DFT results

| Crystal | System | Method | Remark | Result |
|---|---|---|---|---|
| a free-standing (101) film of 2 cation layers cut from tetragonal (P42/nmc) ZrO2 | indexed on a 3.6 × 3.6 × 5.2 Å cell, with 4 × (O replaced by 2 F) on each face per 45 Å² cell | PBEsol on r2SCAN+rVV10 geometries | not checked against measurements; the film left that phase as it relaxed, and what it became depends on the search; the phase may yet survive in DFT | slab excess energy over the bulk crystal and isolated HF and H$_2$O at 0 K, divided by the combined area of both faces -1.107 J m-2; total energy referenced to the monoclinic (P21/c) bulk crystal and isolated HF and H$_2$O at T = 0 K -707.1 meV per cation; E$_{sub}$ per substitution of 2 F for one O on the pristine slab, using HF and producing H$_2$O (negative when energetically favoured) -1.594 eV; size of the vacuum-level shift from one face to the other 0.00 eV |
| Pmn21-HfO$_2$ (polar orthorhombic) as a freestanding (011) slab 5 cation layers thick | indexed on a 3.4 × 5.1 × 3.8 Å cell, with 2 H2O taken up on each face per 43 Å² cell, faces named by its polarization as cut | r2SCAN on r2SCAN+rVV10 geometries | not checked against measurements; the film left that phase as it relaxed, and what it became depends on the search | surface excess energy per unit area relative to the parent crystal and gaseous H$_2$O at 0 K, averaged over both sides -0.135 J m-2; energy above the monoclinic bulk (space group P21/c), with H$_2$O referenced to the free molecule at 0 K 88.5 meV per cation |
| a free-standing (011) film of 8 cation layers cut from polar orthorhombic (Pca21) Hf0.5Zr0.5O2 | polar axis c, Hf and Zr in alternate planes, with 3 NH3 taken up on each face per 37 Å² cell | PBEsol on r2SCAN+rVV10 geometries | not checked against measurements; includes the effect of the field from its faces' net charge | surface excess energy per unit area relative to the parent crystal and gaseous NH$_3$ at 0 K, averaged over both sides 0.404 J m-2; energy above the monoclinic bulk (space group P21/c), with NH$_3$ referenced to the free molecule at 0 K 173.3 meV per cation |